Mo2RuTe4 (P-1), (001) surface, 14.1 Å film | LDA (remark: doubtful: it includes the strain energy of another functional's geometry) | surface energy: 0.36 J/m²
trigonal SrMgAu₂Ge₂(112̄0) surface (P3̄m1), t_film = 11.1 Å | TM (remark: doubtful: it includes the strain energy of another functional's geometry) | surface energy: 1.03 J/m²
rutile-type ruthenium(IV) oxide(110) surface, t_film = 12.6 Å | MACE-MPA-0 (machine-learned potential) | surface energy: 1.09 J/m²
hexagonal CaPt₆B₂(101̄1) surface (P6/mmm), t_film = 3.6 Å | HSE06 (remark: doubtful: it includes the strain energy of another functional's geometry) | surface energy: 1.65 J/m²
tetragonal Ni₄Cu₃Al(100) surface (I4/mmm), t_film = 5.4 Å | r²SCAN | surface energy: 2.19 J/m²
trigonal Rh₂Pt₇(101̄0) surface (P3̄1m), t_film = 16.5 Å | r²SCAN | surface energy: 2.21 J/m²
hexagonal Ag₃Zn₃In(0001) surface (P6₃/m), t_film = 11.6 Å | HSE12s (remark: doubtful: it includes the strain energy of another functional's geometry) | surface energy: 0.67 J/m²
Nb6Mn7 (R-3m), (10-11) surface, 12.4 Å film | PBEsol | surface energy: 3.19 J/m²
orthorhombic CoGa₂Al₆(100) surface (Immm), t_film = 8.2 Å | PBEsol | surface energy: 1.26 J/m²
NaRhS2 (P-3m1), (11-20) surface, 3.6 Å film | HSE12s (remark: doubtful: it includes the strain energy of another functional's geometry) | surface energy: 1.05 J/m²
monoclinic calcium metavanadate (CaV₂O₆) (C2/c), (001) face, t_film = 5.6 Å | r²SCAN+D3(BJ) | surface energy: 0.60 J/m²
rhombohedral hexalithium uranate (Li₆UO₆) (R3̄m), (101̄1) face, t_film = 5.2 Å | r²SCAN+SOC | surface energy: 0.53 J/m²